{"compound": "BaCa2(CO3)2F2", "space_group": "Cmcm", "system": "S on F's site", "method": "HSE", "(3+/2+) thermodynamic transition level above the valence band edge [eV]": 0.57, "(3+/2+) thermodynamic transition level below the conduction band edge [eV]": 6.21, "(2+/+) thermodynamic transition level above the valence band edge [eV]": 0.82, "(2+/+) thermodynamic transition level below the conduction band edge [eV]": 5.96, "(+/0) thermodynamic transition level above the valence band edge [eV]": 2.52, "(+/0) thermodynamic transition level below the conduction band edge [eV]": 4.26}
{"compound": "bixbyite scandium sesquioxide", "system": "As_i diffusion, charge state -1", "method": "r²SCAN", "Em (3D) [eV]": 1.16}
{"compound": "chalcopyrite copper thiogallate", "system": "Cu and Ga on each other's sites, charge: 0", "method": "r²SCAN", "formation energy of a close antisite pair [eV]": 1.23}
{"compound": "KPO3", "space_group": "P21/c", "system": "N on O's site, site 4e at 0.16 0.04 0.14", "method": "r²SCAN with HSE06 band edges", "number of singly occupied orbitals in the +1 charge state": 0.00, "number of singly occupied orbitals in the 0 charge state": 1, "number of singly occupied orbitals in the -1 charge state": 0.00}